r2SCAN meta-GGA predicts that an O atom (bonded to 1 In, 1 Ga and 1 Zn; 3.81 Å from the defect) at an O vacancy (charge 0; the missing O was bonded to 3 In and 1 Zn; nearest metals In at 2.0 Å, Zn at 2.4 Å, In at 2.5 Å, In at 2.5 Å and In at 3.0 Å) in In-Ga-Zn oxide (amorphous, 1:3:6 metal atomic ratio) (remark: not checked against measurements; a learned potential made the glass; it may ionize in a larger cell; with the core hole its sign may differ) has an initial-state oxygen 1s core-electron binding energy minus its mean value in the film without defects of 0.10 eV and a defect-induced initial-state shift in the O 1s binding energy of the same atom of -0.15 eV. HISS predicts that Hf on Si's site next to a vacancy of N in beta-Si3N4 (space group P63/m) (on the N site with 3 Si neighbours at a mean 1.73 Å, net spin 0 μB at charge -1 and 1 μB at charge -2, in a metastable form at charge -2) (remark: such values missed their lab check) has a vertical PL energy, conduction band electron captured by the defect at q = -1 of 0.32 eV, an E_abs for electron photoemission to the conduction band from q = -2 (vertical) of 1.70 eV, an Eem^vert (h⁺ capture, initial q = -2) of 4.92 eV and a vertical absorption energy for exciting a valence band electron to the defect at charge -1 of 6.30 eV. ωB97M-V//ωB97X-D3(BJ) gives the gas-phase silylation reaction Al(CH₃)₂Cl + Si₂Cl₆ → Al(SiCl₃)(CH₃)Cl + SiCl₃CH₃ (remark: not checked against measurements) an enthalpy change from reactants to products at 298 K of -22.1 kJ/mol, a ΔG_rxn (100 °C, 1 bar) of -27.6 kJ/mol, a ΔG_rxn (200 °C, 1 bar) of -29.5 kJ/mol, a ΔG_rxn (300 °C, 1 bar) of -31.5 kJ/mol and a ΔG_rxn (400 °C, 1 bar) of -33.5 kJ/mol. HSE06 hybrid DFT gives a pair made of a substitutional lanthanum impurity at the aluminum site and a substitutional calcium impurity at the aluminum site in sapphire (Al₂O₃) (charge 0, spin 1/2, about C1 symmetry, nucleus: Al with 6 O at 1.80 to 1.99 Å, 1.96 Å from the atom with the most spin) a ²⁷Al nuclear quadrupole coupling constant (NQCC) of 3.94 MHz, a ηQ of 0.71, a spin density integrated over the atom's Voronoi cell of -0.008 electrons, a local s-channel spin population (PAW-sphere projection) of -0.002 electrons, a p-projected spin magnetization within the atom's PAW sphere of -0.004 electrons and a Nd↑ − Nd↓ in the atom's PAW sphere of -0.002 electrons. DD-PBE0 on HSE06 geometries predicts that a substitutional nickel impurity at the aluminum site in AlN (charge -1, spin 1, about Cs symmetry, nucleus: Al with 4 N at 1.86 to 1.90 Å, 3.04 Å from the atom with the most spin) has a ²⁷Al nuclear quadrupole coupling constant (NQCC) of -2.42 MHz and a spin density integrated over the atom's Voronoi cell of 0.002 electrons. PBEsol on HSE06 geometries gives F on O's site next to Sc on Hf's site in HfZrO4 (space group Pc) (polar orthorhombic phase, Hf and Zr in alternate (001) planes, charge +1, spin 1/2, on the O site with 2 Hf and 1 Zr at a mean 2.11 Å, about C1 symmetry, nucleus: O with 2 Zr at 2.06 to 2.15 Å and 1 Hf at 2.13 Å, 2.68 Å from the atom with the most spin) (remark: a lower, rearranged state exists) an a_iso(¹⁷O) of -3.73 MHz, an anisotropic part b of the ¹⁷O hyperfine interaction (A∥ = a_iso + 2b) of -10.8 MHz, a ¹⁷O quadrupole coupling constant of 0.83 MHz and a spin density integrated over the atom's Voronoi cell of 0.068 electrons. TASK predicts that a Ga vacancy near the interface of HfO2 on GaAs(110) (5.0 Å into the GaAs from interface 2, the lower (110) face of GaAs against HfO2, at a site bonded to 4 As) (remark: one site in one model; a metastable level in HSE06; a broken-symmetry spin state; the same calculation in HSE06 missed its lab check) has a thermodynamic charge transition level ε(-1/-2) referenced to the GaAs valence band maximum of 0.31 eV. DFT (PBEsol) gives the band of the bend of OH bonded to Si (the higher in wavenumber of 2 such; one mode per cell) at the reacting site before the step O-Ru(C5H5)* + HCOOH → O-Ru(O2CH)* + CpH (earlier: RuCp2 binds at O-H and loses Cp as CpH) on hydroxylated α-cristobalite SiO₂(101) (single silanols, 4.9 OH/nm²) (A_cell = 1.6 nm²) (remark: such values missed their lab check in r2SCAN+rVV10) a harmonic frequency of 1052 cm^-1. DD-r²SCAN gives a pair made of a substitutional selenium impurity and a substitutional aluminum impurity in Si (M_tot = 0 μ_B at q = +1, M_tot = 1 μ_B at q = 0) (remark: such values missed their lab check) a Franck–Condon relaxation energy in charge state +1 after a vertical transition from charge state 0 of 0.05 eV, a Huang-Rhys parameter for charge state +1, from the relaxed geometry of charge state 0 of 2.4, an effective phonon energy ħΩ in charge state +1, along the +1/0 configuration coordinate of 22 meV, a Franck–Condon relaxation energy in charge state 0 after a vertical transition from charge state +1 of 0.05 eV, a Huang-Rhys parameter for charge state 0, from the relaxed geometry of charge state +1 of 2.2 and an effective phonon energy ħΩ in charge state 0, along the +1/0 configuration coordinate of 21 meV. LAK on r²SCAN geometries gives an O atom (bonded to 1 Ga and 2 Zn; 3.27 Å from the defect) at interstitial H (charge +1; as a hydroxyl; nearest metals Zn at 2.4 Å, Zn at 2.5 Å, Zn at 2.5 Å, Zn at 2.6 Å and Zn at 2.8 Å) in amorphous ternary oxide containing gallium and zinc in a mole ratio of 1 to 5 (remark: such values missed their lab check; a learned potential made the glass; includes a lasting rearrangement of the glass) a C_Q(¹⁷O) of 3.35 MHz. HSE06 on r²SCAN geometries gives an O atom (bonded to 4 Zn; 3.16 Å from the defect) at interstitial H (charge -1; as a hydroxyl; nearest metals Zn at 2.4 Å, In at 2.6 Å, In at 2.7 Å, Ga at 2.9 Å and Zn at 2.9 Å) in amorphous In-Ga-Zn oxide (In:Ga:Zn = 1:1:2) (remark: such values missed their lab check; a learned potential made the glass; it may ionize in a larger cell; metals trap two of the electrons, and in HSE06 such forms are almost never as stable as charge +1; includes a lasting rearrangement of the glass) a C_Q(¹⁷O) of -2.88 MHz. ωB97X-D3(BJ) gives the transition state of the gas-phase protolysis Rh(EtCp)(chd) + CH3OH → Rh(CH3O)(chd) + EtCpH (singlet path; EtCpH: 1-ethylcyclopentadiene, chd: 1,3-cyclohexadiene) an imaginary frequency magnitude of 650 cm^-1 and a net charge of the first reactant fragment from Hirshfeld population analysis of 0.18 e. r²SCAN+rVV10 gives the reaction HI(g) → I(surface) + 1/2 H2(g) on rearranged bare C54-TiSi₂(001) carrying 0.6 adsorbed I per nm² (A = 1.57 nm² per surface cell) (remark: not checked against measurements) an average ΔE of reaction over the coverage range from zero to the present coverage of -2.04 eV. r2SCAN meta-GGA gives interstitial P in zinc-blende InP (space group F-43m) (charge +1, Cs symmetry, further mode above the host's phonon bands: the 2nd highest of 3, largest on a P with 4 In as neighbours) a harmonic vibrational frequency of 350 cm^-1. r²SCAN+rVV10 gives a free-standing (100) film of 6 cation layers cut from rutile (P42/mnm) GeO2 (2×2 cell, with 5 H2O taken up on each face per 51 Å² cell) (remark: not checked against measurements) a surface relaxation of the metal-layer spacing d_1,2 compared with the bulk crystal (first layer outermost, mean of both surfaces) of 0.5 %, a surface relaxation of the metal-layer spacing d_2,3 compared with the bulk crystal (first layer outermost, mean of both surfaces) of -0.1 % and a surface relaxation of the metal-layer spacing d_3,4 compared with the bulk crystal (first layer outermost, mean of both surfaces) of -0.1 %. r2SCAN meta-GGA gives AlAs (space group F-43m) doped with C to 1.4×10²¹ cm⁻³ (6.25% substitution of As) (regular array of uncharged dopant atoms, r2SCAN-optimized cell of the undoped host, site point group -43m) (remark: not checked against measurements) an average distance from C to its nearest neighbors of 2.025 Å, an off-centre displacement of carbon of 0.00 Å and an average bond length of the replaced host atom before doping of 2.459 Å.